Computed values

| compound | space group | case | functional | remark | largest orbital moment on one atom, in size [μB] |
|---|---|---|---|---|---|
| Fe$_6$MgP$_4$ | P$\bar{6}$m2, #187 | O substituting for P (6-fold site), on 1 of 12 sublattice sites | PBEsol+SOC | doubtful: the result may owe much to the strain of another method's geometry | 0.067 |